Calculated properties

Formula & Symmetry & System & experiment & Method & Remark & Result \\
\hline
MgV2Ir3Sb3 & Imm2 & - & - & r2SCAN & - & mean atomic volume 18.9 Å3/atom \\
NiSeO4 & Cmcm & temperature: 300 & - & Boltzmann equation in PET-OMat, on a structure that the potential relaxed and DFT didn't & - & off-diagonal fraction κ$_{OD}$/κ$_{L}$ at room temperature (phonon Boltzmann transport, MLFF) 2.93 %; 4-phonon scattering normalised by total scattering for heat-transporting modes at room temperature (phonon Boltzmann equation, MLFF) 5.0 %; MLIP-BTE mean free path Λ$_{50}$ at 50% thermal conductivity accumulation at room temperature 28.6 nm; 300 K lattice thermal conductivity (LTC) along a from the Peierls–Boltzmann equation using a machine-learned potential 9.57 W/m·K; BTE-calculated LTC along the b axis at room temperature using a machine-learning force field (MLFF) 7.59 W/m·K; c-axis κ$_{lat}$ at room temperature from Boltzmann transport with a machine-learned force field 6.57 W/m·K \\
BaNi$_{2}$F$_{6}$ & Pnma, #62 & - & - & r2SCAN+U & - & magnetization M 0.00 μ_B/atom \\
β-Sr$_{2}$SiO$_{4}$ & P2$_{1}$/c, #14 & temperature: 300 & - & r2SCAN & - & c-axis lattice thermal conductivity at room temperature from the Boltzmann transport equation with r2SCAN 1.53 W/m·K \\
Nb$_{3}$TeBr$_{3}$Cl$_{4}$ & P3m1, #156 & - & - & DD-r2SCANH with spin-orbit coupling & - & DD-r²SCANH direct–fundamental gap difference E$_{g}$,dir − E$_{g}$ 0.00 eV \\
MgAl$_{2}$SnP$_{4}$ & I$\bar{4}$, #82 & - & - & DD-RSH-CAM with spin-orbit coupling & - & calculated smallest vertical gap relative to the band gap E$_{g}$, both from DD-RSH-CAM 0.03 eV \\
Pt3AlO6 & R3m & - & - & r2SCAN & - & bulk modulus K 72 GPa \\
NiB4O7 & Cmcm & temperature: 300 & - & Boltzmann equation in PET-OMat, on a structure that the potential relaxed and DFT didn't & - & off-diagonal fraction κ$_{OD}$/κ$_{L}$ at room temperature (phonon Boltzmann transport, MLFF) 2.33 %; 4-phonon scattering normalised by total scattering for heat-transporting modes at room temperature (phonon Boltzmann equation, MLFF) 2.1 %; MLIP-BTE mean free path Λ$_{50}$ at 50% thermal conductivity accumulation at room temperature 102.7 nm; 300 K lattice thermal conductivity (LTC) along a from the Peierls–Boltzmann equation using a machine-learned potential 25.56 W/m·K; BTE-calculated LTC along the b axis at room temperature using a machine-learning force field (MLFF) 26.20 W/m·K; c-axis κ$_{lat}$ at room temperature from Boltzmann transport with a machine-learned force field 27.30 W/m·K \\
LaMn2Ge2 & I4/mmm & - & - & PBEsol & - & electrical resistivity due to phonon scattering at room temperature along the least resistive direction 177.45 uOhm cm; abs(mean current spin polarization), e–ph scattering only 0.00 %; maximum current spin polarization in any direction (electron–phonon scattering only) 0.00 % \\
Li$_{2}$Mg$_{3}$Ge$_{2}$Te$_{6}$ & R$\bar{3}$m, #166 & - & - & r2SCAN+rVV10 & - & formation energy -0.69 eV atom⁻¹ \\
Li$_{5}$SbO$_{5}$ & C2/m, #12 & - & - & r2SCAN & - & magnetization M 0.00 μ_B/atom \\
YPdGa6 & P4/mmm & - & - & r2SCAN & - & density ρ 6.96 g/cm³; energy above the convex hull of competing phases 18 meV per atom; cohesive energy of the solid 3.62 eV atom⁻¹; Fermi-level density of states 0.27 per eV per atom \\
MoO$_{3}$ & P31m, #157 & - & MoO3 (orthorhombic, Pnma): density = 4.69 g/cm³, cohesive energy = 5.535 eV per atom (atomization energy at 0 K) & r2SCAN+rVV10 & - & density ρ 3.93 g/cm³; energy above the convex hull of competing phases 27 meV per atom; cohesive energy of the solid 5.70 eV atom⁻¹ \\
LiI$_{2}$ & Cm, #8 & - & - & r2SCAN+D4 & - & density ρ 4.37 g/cm³ \\
Li2Zn4O5 & Pnnm & - & - & HSE06 & - & calculated band gap E$_{g}$ 2.94 eV \\
Cu2NiTiO4 & P2/m & double counting: following, bands: r2scan, kelvin: 600, wavelength: 633 & - & r2SCAN+DMFT at 600 K with no U on the anions, paramagnetic, at long wavelengths & - & long-wavelength refractive index from DMFT 2.63 \\
PtTe5 & C2/m & - & - & r2SCAN+rVV10 & - & mean atomic volume 28.8 Å3/atom \\
wurtzite CuCl & P6$_{3}$mc, #186 & - & CuCl (F-43m): electronic permittivity = 3.7 & r2SCAN & - & electronic part of the relative permittivity at the r²SCAN level 4.46 \\
Sc4TiO8 & Amm2 & - & - & r2SCAN & - & formation energy -3.73 eV atom⁻¹ \\
Li$_{2}$Ni$_{3}$O$_{5}$ & C2/m, #12 & - & - & r2SCAN+U, harmonic & - & lowest optical phonon frequency at Γ from r2SCAN+U (negative if imaginary) 228 1/cm; highest Γ-point phonon frequency without LO-TO splitting (r2SCAN+U) 542 1/cm; wavenumber of the softest cell-doubling mode from r²SCAN+U (negative when imaginary) -196 1/cm; largest imaginary phonon frequency (r2SCAN+U, reported as negative, 0 if none) -196 1/cm; highest lattice vibrational frequency from r2SCAN with a Hubbard U correction 567 1/cm \\
PoTe & Fm$\bar{3}$m, #225 & - & - & r2SCAN+rVV10 & - & shear elastic modulus 6 GPa; elastic modulus 16 GPa \\
Li$_{2}$GeSe$_{2}$ & P2$_{1}$/m, #11 & (101) surface plane & - & r2SCAN+rVV10 & - & E$_{surf}$ 0.34 J/m^2 \\
Ag$_{2}$Zn$_{2}$GeSiTe$_{6}$ & P1, #1 & - & - & r2SCAN with the gap of HSE06, with independent particles & - & largest principal refractive index at 1550 nm 3.38 \\
In$_{2}$Si$_{2}$O$_{7}$ & P4$_{1}$2$_{1}$2, #92 & - & - & HSE06 & - & calculated band gap E$_{g}$ 4.69 eV \\
Ge$_{2}$As$_{2}$Te$_{5}$ & P3m1, #156 & - & - & HSE06 & without spin-orbit coupling & calculated band gap E$_{g}$ 0.12 eV \\
InAlTe$_{2}$IBr & P3m1, #156 & - & - & DD-RSH-CAM with spin-orbit coupling & - & calculated smallest vertical gap relative to the band gap E$_{g}$, both from DD-RSH-CAM 0.20 eV \\
Mn2GeO6 & P42/mnm & - & - & r2SCAN+U & - & magnetization M 0.00 μ_B/atom \\
CaCu$_{2}$O$_{3}$ & Pmmn, #59 & - & - & r2SCAN+U+rVV10 & - & mean atomic volume 11.7 Å3/atom \\
K$_{6}$Ta$_{3}$Nb$_{3}$O$_{12}$(BO$_{3}$)$_{4}$ & P$\bar{6}$2m, #189 & - & - & r2SCAN & - & magnetization M 0.00 μ_B/atom \\
Sc$_{2}$MoB$_{5}$ & Cmcm, #63 & - & - & r2SCAN & - & mean atomic volume 10.0 Å3/atom \\
KNi$_{2}$CoO$_{6}$ & C2/c, #15 & - & - & Boltzmann equation in r2SCAN+U & - & relative contribution of phonon coherences to the lattice thermal conductivity at room temperature (BTE, r2SCAN+U) 3.29 %; κ$_{L}$,max/κ$_{L}$,min (r2SCAN+U, 300 K) 27.8; lowest directional κ$_{L}$ at room temperature (r²SCAN+U) 2.05 W/m·K; mean phonon Γ/ω (r2SCAN+U, 300 K) 0.6 %; κ$_{l}$,avg (300 K, phonon BTE, r2SCAN+U) 36.67 W/m·K \\
Si$_{2}$BO$_{4}$N & P6$_{3}$/m, #176 & - & - & r2SCAN+rVV10 & - & mean atomic volume 16.5 Å3/atom \\